Computed values

| compound | space group | case | theory | thermoelectric power for 10¹⁹ electrons/cm³ at 600 K in the DOS scattering model [μV K⁻¹] | p-type Seebeck coefficient S (10¹⁹ cm⁻³, 600 K, DOS-proportional scattering) [μV K⁻¹] |
|---|---|---|---|---|---|
| Ge4SeS3 | P-1 | temperature: 600, bands: hse06, doping: 19 | Boltzmann transport with scattering in proportion to the density of states (r2SCAN's bands fitted to HSE06's, with spin-orbit coupling) | -413 | 355 |
| Ga4SnSb2Te | I-42m | temperature: 600, bands: hse06, doping: 19 | Boltzmann transport with scattering in proportion to the density of states (r2SCAN's bands fitted to HSE06's, with spin-orbit coupling) | -13 | 240 |
| chalcopyrite CuGaTe2 | - | temperature: 600, bands: hse06, doping: 19 | Boltzmann transport with scattering in proportion to the density of states (r2SCAN's bands fitted to HSE06's, with spin-orbit coupling) | -132 | 261 |
| ordered CdTe0.2S0.8 | I-4 | temperature: 600, bands: hse06, doping: 19 | Boltzmann transport with scattering in proportion to the density of states (r2SCAN's bands fitted to HSE06's, with spin-orbit coupling) | -114 | 346 |
| ZnGa2GeN4 | I-42m | temperature: 600, bands: hse06, doping: 19 | Boltzmann transport with scattering in proportion to the density of states (r2SCAN's bands fitted to HSE06's, with spin-orbit coupling) | -147 | 407 |
| CdAlSbSe | R3m | temperature: 600, bands: hse06, doping: 19 | Boltzmann transport with scattering in proportion to the density of states (r2SCAN's bands fitted to HSE06's, with spin-orbit coupling) | -102 | 199 |
| Cu2InAlS4 | I-4 | temperature: 600, bands: hse06, doping: 19 | Boltzmann transport with scattering in proportion to the density of states (r2SCAN's bands fitted to HSE06's, with spin-orbit coupling) | -152 | 479 |
| Rb2Te3 | Pnma | temperature: 600, bands: hse06, doping: 19 | Boltzmann transport with scattering in proportion to the density of states (r2SCAN's bands fitted to HSE06's, with spin-orbit coupling) | -377 | 461 |
| Sb2TeSe2 | R3m | temperature: 600, bands: hse06, doping: 19 | Boltzmann transport with scattering in proportion to the density of states (r2SCAN's bands fitted to HSE06's, with spin-orbit coupling) | -138 | 169 |
| CdZnGe2P4 | I-4 | temperature: 600, bands: hse06, doping: 19 | Boltzmann transport with scattering in proportion to the density of states (r2SCAN's bands fitted to HSE06's, with spin-orbit coupling) | -237 | 307 |
| RhSbTe | P213 | temperature: 600, bands: hse06, doping: 19 | Boltzmann transport with scattering in proportion to the density of states (r2SCAN's bands fitted to HSE06's, with spin-orbit coupling) | -441 | 374 |
| Cu2HgSiSe2S2 | C2 | temperature: 600, bands: hse06, doping: 19 | Boltzmann transport with scattering in proportion to the density of states (r2SCAN's bands fitted to HSE06's, with spin-orbit coupling) | -120 | 294 |